First-principles data

DFT-r2SCAN run on S substituting Al at the metastable Σ5 (310)[001] symmetrical tilt grain boundary of θ-CuAl2, replacing aluminum 0.6 Å from the grain-boundary plane, one solute atom for every 0.91 nm² (remark: not checked against measurements; the solute relaxes over 1 Å off that site) finished: solute segregation energy, referenced to a substitutional site in bulk CuAl2 (negative values favour segregation) = -0.61 eV